First-principles data

HSE06 ΔSCF on r²SCAN geometries predicts that an O atom (of a hydroxyl; neighbours Zn at 2.05 Å (which has 5 O), In at 2.21 Å (5 O), In at 2.37 Å (6 O); H at 0.981 Å; 0.98 Å from the defect) at interstitial H (charge +1; as a hydroxyl; nearest metals In at 2.6 Å, In at 2.6 Å, Zn at 2.8 Å, In at 2.8 Å and Zn at 3.0 Å) in low-density amorphous InGaZnO$_{4}$ (4.75 g/cm³) (remark: a learned potential made the glass; without the cell's charged background, about 0.2 eV higher per unit of positive charge) has a ΔE$_{B}$(O 1s) with respect to the pristine-film O average of 1.26 eV.